- reaction TiCpCl3* + SiH3* → TiCpCl2* + SiH3Cl* on Si-terminated C49-TiSi2(021) (axes a < c < b): RPBE//rev-vdW-DF2 (remark: an adsorbed state has a lower form, perhaps behind a barrier; a lower minimum lies just before the saddle; only an estimate, as no saddle converged) barrier height from the separately adsorbed reactants 1.30 eV
- first saddle point on the reaction path for Si–O bond rupture by HF in water-solvated Si(GeH3)3-OH (cluster model for SiGe), 3 further explicit waters, etchant at 1 mol/L, associative path; at this point: Si-F forms and 2 H transfers: B3LYP-D4/C-PCM d(Si–O) for the bond to the leaving group 1.711 Å, magnitude of the imaginary frequency ν‡ 266 cm-1, forming Si–F bond distance 1.921 Å, angle between the forming bond and the leaving-group bond 85 °
- hydroxylated α-cristobalite SiO2(101) (single silanols, 4.9 OH/nm²), band of the Hf-Cl stretch of Cl bonded to Hf (one mode per cell) at the reacting site before the step O-HfCl2(OH)* + H2O → O-HfCl(OH)2* + HCl (earlier: HfCl4 binds at O-H and loses Cl as HCl, then H2O replaces the grafted group's Cl with OH, releasing HCl), slab model with a cell area of 1.6 nm²: rev-vdW-DF2 avg. bond length (stretching bonds) 2.344 Å
- ferroelectric orthorhombic hafnium oxide, N substitutional on O (N_O), O site surrounded by 4 Hf atoms averaging 2.18 Å away, m_tot(q = +7) = 0 μB, m_tot(q = +6) = 1 μB: HSE06 (remark: it has rearranged away from the named sites; a lower electronic state was found; one charge is never the lowest (negative U); an unsure charge correction; the carrier changes its orbital on the way; one vibration describes it poorly; a lower structure may be missing; such barriers missed their lab check, and real ones can be far lower) Marcus barrier for electron capture in charge state +7 0.18 eV, classical hole capture barrier at charge +6 from the configuration coordinate diagram 0.42 eV, Eb (Marcus), hole capture, q = +6 0.27 eV
- rutile SnO2(110) fluorinated to a coverage of 9.3 F atoms/nm², reaction Sn* + 4 F* + 3 NH3(g) → Sn vacancy + SnF(NH2)3(g) + 3 HF(g) at a top Sn atom (originally bonded to 5 O and 1 F), in-plane supercell area: 1.29 nm2: RPBE//r²SCAN+rVV10 (remark: r2SCAN+rVV10 missed its lab check on which materials etch; sensitive to the slab's thickness) overall reaction energy per removed atom 4.14 eV
- α-alumina in No. 167, Mg substitutional on Al neighboring a Ca substitutional on Al (Mg_Al–Ca_Al), charge -1, spin 1/2, about C1 symmetry, nucleus: Al with 6 O at 1.85 to 1.98 Å, 2.8 Å from the atom with the most spin: r²SCAN on HSE06 geometries (remark: the isotropic part lacks core polarization) a_iso(²⁷Al) -11.5 MHz, axial part b of the aluminum-27 hyperfine interaction (A∥ = A_iso + 2b) 0.66 MHz
- association complex formed by CoCl2 and Zn(C2H5)2 in the gas phase before they exchange ligands to yield Co(C2H5)Cl and Zn(C2H5)Cl, quartet spin state: ωB97X-D3(BJ) Zn–Cl separation for the bond created by the reaction 2.76 Å, zinc-chlorine bond order from Mayer analysis for the bond that the reaction forms 0.19
- near-interfacial oxygen vacancy in the SiO2/Ge(001) system, 0.4 Å into Ge from interface 2, 2-fold Ge-coordinated site: HSE06 (remark: one site in one model; one charge is only metastable; this method missed its lab check; includes rebonding) total mass-weighted displacement, 0/-2 16.3 amu^½ Å
- amorphous In-Zn oxide (In:Zn = 1:2), O atom (bonded to 2 In and 2 Zn; 2.80 Å from the defect) at an O vacancy holding two H (charge +2; as one H on metal and a hydroxyl; the missing O was bonded to 1 In and 3 Zn; nearest metals Zn at 1.9 Å, Zn at 2.0 Å, In at 2.2 Å, Zn at 2.2 Å and Zn at 2.8 Å): HSE06 on r²SCAN geometries (remark: such values missed their lab check; a learned potential made the glass; the sign means little, as η is near 1) NQCC C_Q for ¹⁷O -2.84 MHz
- Al7BN8 in Cm, P on N's site, an ordered alloy, on the 2a site with 1 B + 3 Al neighbours at a mean 1.83 Å: DD-RSH-CAM (remark: this charge state isn't settled) shortest P–N separation, defect charge +6 1.72 Å, P off-site displacement, q = +6 1.80 Å, shortest P–N separation, defect charge +4 1.74 Å, P off-site displacement, q = +4 1.38 Å, shortest P–N separation, defect charge +2 1.84 Å, P off-site displacement, q = +2 0.28 Å
- Ge(111) with a single hydrogen atom chemisorbed on each first-layer germanium atom, etch step (*Ge)SiCl3 + HCl(g) → *GeH + SiCl4(g) (HCl breaking the last Si-Ge back bond), lateral cell size: 1.25 nm²: transition-state theory on HSE06-D3(BJ)//r²SCAN+rVV10 with a ωB97M-V cluster correction (remark: r2SCAN+rVV10 missed its lab check on barriers) log₁₀[r(1 Torr, 25 °C)/s⁻¹] for reaction from the gas phase (r per free site) -31.7, log₁₀[r(1 Torr, 250 °C)/s⁻¹] for reaction from the gas phase (r per free site) -16.9, log₁₀[r(1 Torr, 600 °C)/s⁻¹] for reaction from the gas phase (r per free site) -9.0, log₁₀ of the surface reaction rate constant k (s⁻¹) from the adsorbed state at 25 °C -26.6, log₁₀ of the surface reaction rate constant k (s⁻¹) from the adsorbed state at 250 °C -10.6
- initially bare Cu(110), then modified (added N: 2.8 per nm²), recoil ejection of N from the surface, kick along the outward normal to the N atom, which has 4 N-Cu bonds to the surface and lies 0.02 Å below the highest atom, 0.72 nm² cell at 0 K, one trajectory after a recoil of 5.247 eV: r²SCAN molecular dynamics atomic-sphere-projected spin magnetic moment of the nitrogen at 6.47 fs into the trajectory 0.00 μB, atomic-sphere-projected spin magnetic moment of the nitrogen at 13.75 fs into the trajectory 0.65 μB, atomic-sphere-projected spin magnetic moment of the nitrogen at 21.32 fs into the trajectory 0.96 μB, atomic-sphere-projected spin magnetic moment of the nitrogen at 34.54 fs into the trajectory 1.62 μB, atomic-sphere-projected spin magnetic moment of the nitrogen at 51.32 fs into the trajectory 1.77 μB, atomic-sphere-projected spin magnetic moment of the nitrogen at 76.58 fs into the trajectory 1.86 μB
- AlTi2N in No. 194, F_i diffusion, highest saddle point for diffusion in the (001) plane, F coordinated by 3 Al and 1 Ti: r²SCAN (remark: rough, from a coarse k-mesh) relaxation volume 6.5 Å³
- InP (indium phosphide) in No. 216, In-site Fe at the 90° P-core Shockley partial, Burgers vector 1/6⟨112⟩, line along ⟨110⟩, glide plane (111), core structure: glide set, with the double-period reconstruction, one defect per 16.7 Å of line: r²SCAN nearest-neighbour distance of Fe in the bulk, charge state -1 2.38 Å, net charge on the iron atom from Löwdin population analysis, for the bulk defect with total charge -1 0.98 e, Hirshfeld moment on the Fe atom in the bulk crystal (q = -1) 3.34 μB
- ZrS2-supported PtSSe layer (Se-Pt-S bottom to top) in AbC AbC registry, bottom-up stacking notation, uppercase anions, strained into a commensurate 1×1 cell: rev-vdW-DF2 (remark: not checked against measurements; sensitive to the choice of valence shells) perpendicular distance between facing atomic planes of neighbouring layers 2.892 Å
- near-interfacial oxygen vacancy in the HfO2/Si(001) system, 6.5 Å into the amorphous HfO2 from interface 1, the upper (001) face of Si against HfO2, total charge +2, reaction: H in the O vacancy + H on a nearby anion → the vacancy + H2: r²SCAN (remark: one path at one site in one model; the end was held apart, and is no minimum; the H2 is bound to the site; not checked against measurements) energy of reaction (final minus initial state) 0.96 eV